{"formula": "orthorhombic Ta2NbVO10", "sg": "Amm2, #38", "case": "neutral vacancy on the oxygen sublattice (v_{O}) (site 4 of 6), 28 atoms/cell", "xc": "r²SCAN+D3(BJ)-ATM", "total spin moment ms of the cell [μ_B]": 2, "maximum site-projected spin moment [μ_B]": 0.750}
{"formula": "wolframite-type nickel molybdate", "sg": "P2/c, #13", "case": "selenium substituting for nickel (Se_{Ni}), 1 out of 4", "xc": "SCAN+rVV10", "remark": "not the ground state; doubtful: the moment doesn't fit the electron count, so bands are partly filled on this k-mesh", "total spin moment ms of the cell [μ_B]": 5.838, "maximum site-projected spin moment [μ_B]": 1.636}
{"formula": "orthorhombic CaY2O4", "sg": "Cmcm, #63", "case": "strontium substituting for yttrium (Sr_{Y}), 1 out of 8", "xc": "LDA", "total spin moment ms of the cell [μ_B]": 0.988, "maximum site-projected spin moment [μ_B]": 0.376}
{"formula": "H2FePO5", "sg": "C2/c", "case": "Mn substituting for Fe, 1 in 4", "xc": "PBEsol", "remark": "not the ground state; doubtful: the cell isn't fully relaxed", "total spin moment ms of the cell [μ_B]": 19, "maximum site-projected spin moment [μ_B]": 3.910}
{"formula": "trigonal Mg2HgZn5S8", "sg": "P3m1, #156", "case": "phosphorus substituting for sulfur (P_{S}) (site 3 of 8), 1 out of 24", "xc": "PBEsol", "remark": "doubtful", "total spin moment ms of the cell [μ_B]": 0.224, "maximum site-projected spin moment [μ_B]": 0.057}
{"formula": "tetragonal K2UO4 (potassium uranate)", "sg": "I4/mmm, #139", "case": "neutral vacancy on the uranium sublattice (V_{U}), 35 atoms/cell", "xc": "PBEsol", "total spin moment ms of the cell [μ_B]": 6, "maximum site-projected spin moment [μ_B]": 1.008}
{"formula": "Sr2CoWO6", "sg": "P21/c", "case": "Mo substituting for W, 1 in 4", "xc": "LC-ωPBE", "total spin moment ms of the cell [μ_B]": 12, "maximum site-projected spin moment [μ_B]": 2.688}
{"formula": "In6Al2P5As3", "sg": "P1", "case": "Sn substituting for P (site 3 of 5), 1 in 10", "xc": "r2SCAN", "remark": "doubtful", "total spin moment ms of the cell [μ_B]": 0.333, "maximum site-projected spin moment [μ_B]": 0.053}
{"formula": "trigonal BaTaRhO6", "sg": "P312, #149", "case": "chlorine substituting for oxygen (Cl_{O}), Cl doping level: 16.7%", "xc": "r²SCAN+rVV10", "total spin moment ms of the cell [μ_B]": 1, "maximum site-projected spin moment [μ_B]": 0.544}
{"formula": "X2-yttrium monosilicate", "sg": "C2/c, #15", "case": "lead substituting for yttrium (Pb_{Y}) (6-fold site), 1 out of 8", "xc": "mBJ", "total spin moment ms of the cell [μ_B]": 1, "maximum site-projected spin moment [μ_B]": 0.258}
{"formula": "cubic MgNbOsGa", "sg": "F-43m, #216", "case": "neutral antisite niobium on the magnesium sublattice (Nb_{Mg}), 32 atoms/cell", "xc": "PBEsol", "remark": "doubtful: the moment doesn't fit the electron count, so bands are partly filled on this k-mesh", "total spin moment ms of the cell [μ_B]": 0.630, "maximum site-projected spin moment [μ_B]": 0.206}
{"formula": "NiC2O4", "sg": "P21/c", "case": "Pt substituting for Ni, 1 in 4", "xc": "r2SCAN", "remark": "not the ground state", "total spin moment ms of the cell [μ_B]": 6, "maximum site-projected spin moment [μ_B]": 1.696}
{"formula": "hexagonal CsAlF4 (cesium tetrafluoroaluminate)", "sg": "P-62m, #189", "case": "mercury substituting for aluminum (Hg_{Al}), 1 out of 6", "xc": "PBEsol", "total spin moment ms of the cell [μ_B]": 1, "maximum site-projected spin moment [μ_B]": 0.321}
{"formula": "thortveitite-type indium disilicate", "case": "mercury substituting for indium (Hg_{In}), 1 out of 6", "xc": "r2SCAN", "total spin moment ms of the cell [μ_B]": 1, "maximum site-projected spin moment [μ_B]": 0.208}
{"formula": "chalcopyrite zinc tin arsenide", "case": "cobalt substituting for zinc (Co_{Zn}), 1 out of 10", "xc": "LDA", "remark": "doubtful", "total spin moment ms of the cell [μ_B]": 0.065, "maximum site-projected spin moment [μ_B]": 0.094}
{"formula": "monoclinic InAl3AsSb3", "sg": "Pm, #6", "case": "neutral vacancy on the antimony sublattice (V_{Sb}) (next to 2 Al and 2 In), 32 atoms/cell", "xc": "r2SCAN", "remark": "doubtful", "total spin moment ms of the cell [μ_B]": 0.167, "maximum site-projected spin moment [μ_B]": 0.020}